[GGA-PBEsol] CaCu5 intermetallic (P6/mmm, No. 191), (11-20) in-plane biaxial strain of +1% (remark: doubtful): strain along the (11-20) plane normal = -1.121 %
[GGA-PBEsol] AlGaO3 (R3c), +2% biaxial strain in the (11-20) plane: strain along the (11-20) plane normal = -1.349 %
[GGA-PBE] ordered AlAs0.5Sb0.5 (R3m, No. 160), (11-20) in-plane biaxial strain of -1%: strain along the (11-20) plane normal = 0.631 %
[r²SCAN] tungsten molybdenum carbide (WMo6C7) (P-6m2, No. 187), (11-20) in-plane biaxial strain of +0.8%: strain along the (11-20) plane normal = -0.467 %
[GGA-PBE] ScGaN2 (P3m1), -1% biaxial strain in the (11-20) plane: strain along the (11-20) plane normal = 0.922 %
[GGA-PBE] AuCuSnBi intermetallic (P3m1, No. 156), (11-20) in-plane biaxial strain of +1%: strain along the (11-20) plane normal = -1.201 %
[GGA-PBEsol] yttrium ruthenium silicide (YRu3Si2) (P6/mmm, No. 191), (11-20) in-plane biaxial strain of -0.5%: strain along the (11-20) plane normal = 0.496 %
[GGA-PBEsol] B2CS (R3m, No. 160), (11-20) in-plane biaxial strain of -2.4%: strain along the (11-20) plane normal = 0.745 %
[GGA-PBEsol] indium aluminum oxide (InAlO3) (R32, No. 155), (11-20) in-plane biaxial strain of +1.6%: strain along the (11-20) plane normal = -1.310 %
[r²SCAN] ordered Hg0.25Zn0.75Te (P3m1, No. 156), (11-20) in-plane biaxial strain of +1.5%: strain along the (11-20) plane normal = -1.127 %
[GGA-PBE] titanium aluminum carbide (Ti2Al3C4) (P6_3/mmc, No. 194), (11-20) in-plane biaxial strain of +1%: strain along the (11-20) plane normal = -0.536 %
[GGA-PBEsol] InGa2N2As (P3m1, No. 156), (11-20) in-plane biaxial strain of -2%: strain along the (11-20) plane normal = 1.630 %
[GGA-PBE] indium gallium nitride (InGa5N6) (R3, No. 146), (11-20) in-plane biaxial strain of +1.6%: strain along the (11-20) plane normal = -0.977 %
[GGA-PBEsol] indium gallium aluminum antimonide (In3GaAl2Sb6) (P3m1, No. 156), (11-20) in-plane biaxial strain of -1.5%: strain along the (11-20) plane normal = 1.150 %
[r²SCAN] gallium aluminum arsenide (GaAl2As3) (P3m1, No. 156), (11-20) in-plane biaxial strain of +2%: strain along the (11-20) plane normal = -1.006 %
[GGA-PBEsol] ordered Hg0.5Zn0.5Se0.5Te0.5 (P3m1, No. 156), (11-20) in-plane biaxial strain of -1.5%: strain along the (11-20) plane normal = 1.560 %